First-principles data

Formula  Symmetry  Case  Functional  Remark  Result
H3PO4-assisted hydrolysis of the B–N bond in the SiBN cluster model B(OH)2-NHSiH3 in aqueous solution  -  microsolvated by 3 extra waters, 1 mol/L etchant, associative route  ωB97M-V/SMD//B3LYP-D4  this method missed its lab check  Eel(product complex) − Eel(separated reactants) -77.8 kJ/mol
polar orthorhombic (Pca21) Hf0.5Zr0.5O2 with Y on 6.25% of the cation sites, compensating vacancies on 1.56% of the O sites and uncompensated vacancies on 3.12% of the O sites  -  stress-free, one quasi-random Hf15Zr15Y2O61 cell, uniform polarization reversal with oxygen crossing the cation planes, through Pbcm  r²SCAN+rVV10  -  volume per cation at the transition state 32.70 Å^3; theoretical bandgap (at the transition state) 1.02 eV
non-crystalline SiO2 with 4.1 surface OH groups per square nanometer  -  reaction O-H* + Si(nBu)(OH)3 → O-Si(nBu)(OH)2* + H2O (Si(nBu)(OH)3 = butyltrihydroxysilane), cell footprint 1.45 nm²  optB88-vdW//r²SCAN+rVV10  not checked against measurements; one patch of a glass that a learned potential made; the slab has a lower form  reaction energy from the separated reactants to the adsorbed products -1.63 eV; E(separated products) − E(separated reactants) -0.98 eV; overall reaction energy, separated reactants to separated products (annealed surface) -1.15 eV; gaseous product desorption energy 0.65 eV
bare WC(0001), ending in W  -  recoil ejection of C from the surface, kick along the outward normal to the C atom, which has 6 C-W bonds to the surface and lies 1.35 Å below the highest atom, 0.88 nm² cell at 0 K, one trajectory after a recoil of 12.58 eV  r²SCAN molecular dynamics  -  ΔE_pot(t = 3.9 fs) 2.42 eV; ΔE_pot(t = 8.64 fs) 6.69 eV; ΔE_pot(t = 13.6 fs) 6.62 eV; ΔE_pot(t = 18.96 fs) 3.05 eV; ΔE_pot(t = 22.82 fs) 2.71 eV; ΔE_pot(t = 27.75 fs) 5.17 eV
CH4_ads → CH3_ads + H_ads on silicon-terminated Mo3Si(110)  -  -  optB88-vdW//rev-vdW-DF2  not checked against measurements  reaction energy relative to isolated adsorbed species, without coadsorbate interactions 0.30 eV
F-substituted ZnO (P63mc, O-site dopant fraction 1.39%, dopant density 5.9×10²⁰ cm⁻³)  -  neutral dopants arranged periodically, fixed undoped r2SCAN cell, without spin-orbit interaction  LAK on r²SCAN geometries  the same calculation in HSE06 missed its lab check  free-carrier optical mass for light polarised along c (rigid-band host, equal electron concentration) 0.389 m₀; m_opt,⊥c (undoped host, RBA, matched electron concentration) 0.403 m₀
thermal ALD of CoSi2 on Si-terminated CoSi2(111) from Co(tmeda)Cl2, then SiHCl3, then H2  -  doses: 10 Pa for 2 s then 100 Pa for 10 s then 100 Pa for 10 s, with 5 s purges, tmeda: tetramethylethylenediamine  a mean-field microkinetic model on optB88-vdW//rev-vdW-DF2 (worse than guessing on published processes)  this model missed its lab check; growth from the precursor alone may be false; the precursor already loosens a ligand as it lands; the model has no sink for the precursor's carbon, so any that stays limits growth; some by-products' volatility is assumed; saturation is unsure, as dense layers rebuild the surface; no growth of CoSi2; that may be false, as this functional puts deposition too far uphill  net Co loading per cycle at T = 100 °C 0.00 atoms/nm²; net Si loading per cycle at T = 100 °C 0.00 atoms/nm²
polar orthorhombic (Pca21) Hf0.5Zr0.5O2 with Sr on 6.25% of the cation sites and compensating vacancies on 3.12% of the O sites  -  (111) film at 0% biaxial strain, one quasi-random Hf15Zr15Sr2O62 cell  r2SCAN  not checked against measurements  lattice constant a 5.287 Å; b-axis lattice constant 5.060 Å; c lattice parameter 5.130 Å
Si  -  complex of substitutional zinc and interstitial oxygen, charge -1, spin 1/2, about Cs symmetry, nucleus: Si with 1 O at 1.63 Å, 2 Si at 2.32 Å and 1 Zn at 2.48 Å, with the most spin  DD-PBE0 on HSE06 geometries  -  net spin within the atom's Voronoi cell 0.245 electrons
4H-SiC  P63mc  interstitial Ti, 4H polytype, charge 0, spin 1, about Cs symmetry, nucleus: C with 4 Si at 1.88 to 1.89 Å, 4.99 Å from the atom with the most spin, mean of 2 alike  PBEsol on HSE06 geometries  the ground state is unsure  isotropic ¹³C hyperfine coupling constant 8.67 MHz; dipolar part of the ¹³C hyperfine interaction, (A∥ − A_iso)/2 0.34 MHz; net spin within the atom's Voronoi cell 0.007 electrons
Si(OSiH3)3–F in an aqueous environment  -  reactant state, dash marks the bond to be attacked  ωB97M-V/SMD//B3LYP-D4  -  Wiberg bond order between the central Si and the leaving F 0.63; intrinsic atomic orbital partial charge on the central silicon atom 2.02 e; intrinsic atomic orbital (IAO) charge of the departing fluorine -0.58 e; energy of the highest occupied molecular orbital -11.240 eV; E_LUMO (possibly a diffuse state) 0.705 eV
N dangling bond (backed by two Ga and one Al) with added H near the interface of SiO2 on the polar faces of Al0.25Ga0.75N  -  distance from interface 2 1.1 Å, within Al0.25Ga0.75N, (000-1) N-face in contact with SiO2  r2SCAN  one site in one model; this method missed its lab check  N–H bond length in charge state 0 1.026 Å; harmonic N-H stretching-mode wavenumber (q = 0) 3363 cm^-1; anharmonic N-H stretch vibration wavenumber, q = 0 3208 cm^-1; harmonic N–deuterium stretch wavenumber, q = 0 2457 cm^-1; anharmonic N-D LVM wavenumber, q = 0 2374 cm^-1
monoclinic ZnGaInO4  P2/m, no. 10  complex of substitutional fluorine on the oxygen site and interstitial fluorine, Ga and Zn arranged in rows, defect charge +1, total spin 1/2, O position surrounded by 2 Ga and 2 Zn at an average distance of 1.99 Å, approximate point group C1  PBEsol on HSE06 geometries  -  total fluorine spin population 0.02 electrons; total gallium spin population -0.01 electrons; total indium spin population 0.00 electrons; total oxygen spin population 0.94 electrons; total zinc spin population 0.05 electrons
a-Si3N4 surface bearing 4.3 NH2 groups and 4.3 NH groups per nm²  -  reaction N-H* + AsH3 → N-AsH2* + H2, 1.16 nm² supercell, gas pressure 10 Pa  transition-state theory on HSE06-D3(BJ)//r²SCAN+rVV10  r2SCAN+rVV10 missed its lab check on sticking probabilities; its edge-sharing tetrahedra may be unusually reactive; one patch of a glass that a learned potential made; the saddle covers only part of the step; the slab has a lower form  common logarithm of the net per-site reaction rate in s⁻¹ at 150 °C, competition from other reactions ignored -21.8; common logarithm of the net per-site reaction rate in s⁻¹ at 250 °C, competition from other reactions ignored -17.6; common logarithm of the net per-site reaction rate in s⁻¹ at 350 °C, competition from other reactions ignored -14.7; common logarithm of the net per-site reaction rate in s⁻¹ at 450 °C, competition from other reactions ignored -12.6
non-crystalline In-Ga oxide of metal composition In:Ga = 3:1  -  O atom (bonded to 4 In; 3.97 Å from the defect) at interstitial H (charge -1; as a hydroxyl; nearest metals Ga at 2.5 Å, In at 2.6 Å, In at 2.9 Å, Ga at 3.0 Å and In at 3.1 Å)  r2SCAN  such values missed their lab check; a learned potential made the glass; metals trap two of the electrons, and in HSE06 such forms are almost never as stable as charge +1  ¹⁷O QCC (C_Q) 1.84 MHz; ηQ 0.32
decomposition of adsorbed CCHCHCC to adsorbed CCHCHC and adsorbed atomic carbon on the Ru(10-11) surface  -  -  rev-vdW-DF2  not checked against measurements  reaction energy relative to isolated adsorbed species, without coadsorbate interactions -1.15 eV